DFT results

K2CdSn (space group Cmcm) / HSE / calculated minimum direct band gap 0.59 eV